DFT results

| Crystal | Case | Functional | Remark | Ge Bader charge (ground state) [e] | net Bader charge of the core-ionized germanium atom, core-hole charge included [e] |
|---|---|---|---|---|---|
| p(2×2) asymmetric-dimer reconstruction of clean Ge(100) | surface Ge atom (bonded to 3 Ge, and to Ga of the adsorbate; 0.3 Å below the adsorbate-free surface's top heavy atom) beside reacted GaMe3 (split into C2H6Ga (on Ge) and CH3 (on Ge)), surface concentration Γ = 0.78 nm⁻² | r²SCAN on r²SCAN+rVV10 geometries | other products may be lower | -0.14 | -0.45 |